Simulation summary

Cu2O, doped with 10^17 cm⁻³ Na, grown at 450 °C with anion share 0; VASP (PBEsol) (remark: an upper limit); log10 of the compensating charge concentration in cm⁻³ 12
WS$_{2}$:Nb ([Nb] = 10^20.7 cm⁻³, growth temperature 900 °C, anion share 0.8); VASP (PBEsol) (remark: an upper limit); log10 of the compensating charge concentration in cm⁻³ 12